Simulation summary

Crystal	Case	Functional	Remark	Arrhenius activation energy of the reaction from the adsorbed state (250 °C) [eV]	Log10 of the rate constant of the reaction from the adsorbed state in s⁻¹ (250 °C)	Log10 of the reverse rate constant in s⁻¹ (250 °C)	Log10 of the reaction probability per collision (250 °C)
β-Si3N4(0001) with 6.0 OH and 6.0 NH per nm², carrying the product of O-H* + Ru(tmm)(CO)3 → O-Ru(CO)3(tmm·H)*	reaction Ru(CO)3(tmm·H)* + H2 → Ru(CO)2(tmm·H)(H2)* + CO, surface cell area 1.50 nm², p = 10 Pa	transition-state theory on optB88-vdW//r2SCAN+rVV10	not checked against measurements; a lower path may exist; the ligand could probably leave far faster unaided; the slab has a lower form	1.09	3.0	11.7	-9.6